Computed values

Cu(111) (clean surface), surface Cu atom (bonded to 9 Cu, and to N of the adsorbate; 0.3 Å above the adsorbate-free surface's top heavy atom; Cu-Cu 2.53 to 2.67 Å, Cu-adsorbate N 2.10 Å; one of 2 alike) beside intact adsorbed W(NtBu)2(NMe2)2, surface concentration Γ = 0.67 nm⁻²
functional: RPBE ΔSCF on r2SCAN+rVV10 geometries
remark: its lab check passed, but had no case like this
Cu 2p3/2 binding energy (referenced to the Fermi level, calibrated to one measured line): 932.69 eV
Cu 2p3/2 binding energy shift relative to the substrate peak: -0.12 eV